When a (001) slab of FeTi2S2Se2 (C2/m, monoclinic) (film thickness 15.7 Å) is calculated with DFT (PBE) (remark: doubtful), the calculated energy band gap is 0.00 eV.
When bulk KCl (Fm-3m) is measured, the band gap is 8.7 eV (single crystal, direct). When a (001) slab of rock-salt muriate of potash (film thickness 18.7 Å) is calculated with PBE0@PBE, the calculated energy band gap is 7.06 eV.